{"compound": "O vacancy defect near the interface of an amorphous SiO2 film with a β-Ga2O3(-201) substrate", "system": "5.1 Å into the amorphous SiO2 from interface 1, total charge 0, reaction: Si-Si + H2 → Si-H + H-Si", "method": "r2SCAN+rVV10", "remark": "one path at one site in one model; not checked against measurements", "TS energy referenced to the separated reactants, neutral site and gas-phase H2 [eV]": 2.11, "final-state energy relative to the isolated neutral site and gas-phase H2 [eV]": -0.42}
{"compound": "non-defective Hf–O linkage near the a-HfO2/a-SiO2 heterointerface (model 2)", "system": "0.9 Å into the amorphous HfO2 from interface 1, total charge 0, reaction: among the atoms of Hf-O + H2, a step that breaks Hf-O and H-H and forms Hf-O, Hf-H, Hf-O and O-H", "method": "HISS", "remark": "one path at one site in one model; a more direct path may be much lower; may include a change elsewhere in the stack; not checked against measurements", "TS energy referenced to the separated reactants, neutral site and gas-phase H2 [eV]": 1.79}
{"compound": "O vacancy in the vicinity of the a-SiO2/a-Hf0.5Zr0.5O2 interface", "system": "1.2 Å into the amorphous Hf0.5Zr0.5O2 from interface 1, total charge 0, reaction: the O vacancy + H2 → 2 H on its cations", "method": "RPBE", "remark": "one path at one site in one model; the H2 is bound to the site; not checked against measurements", "TS energy referenced to the separated reactants, neutral site and gas-phase H2 [eV]": 1.02, "final-state energy relative to the isolated neutral site and gas-phase H2 [eV]": -0.73}
{"compound": "an O vacancy near the interface of Al2O3 on In-terminated InAs(001)", "system": "0.4 Å into the amorphous Al2O3 from interface 1, the upper cation-terminated (001) face of InAs against Al2O3, total charge 0, reaction: the O vacancy + H2 → 2 H on its cations", "method": "RPBE", "remark": "one path at one site in one model; the H2 is bound to the site; an end point may not be fully relaxed; may include a change elsewhere in the stack; not checked against measurements", "TS energy referenced to the separated reactants, neutral site and gas-phase H2 [eV]": 1.01, "final-state energy relative to the isolated neutral site and gas-phase H2 [eV]": 0.25}